CuP2 in P21/c was studied in r2SCAN meta-GGA, where its shear modulus of elasticity equals 59 GPa and its Young's modulus of elasticity equals 148 GPa.
Within r2SCAN+rVV10, CuNd₂SbSe₅ in Pnma, no. 62 is found to have a shear modulus of elasticity of 25 GPa and a Young's modulus of elasticity of 67 GPa.
wurtzite BeSe in P63mc was studied in r2SCAN+rVV10, where its shear modulus of elasticity equals 56 GPa and its Young's modulus of elasticity equals 137 GPa.
In₃AuCs₂Te₆ in C2/c, no. 15 was studied in r2SCAN+rVV10, where its shear modulus of elasticity equals 7 GPa and its Young's modulus of elasticity equals 20 GPa.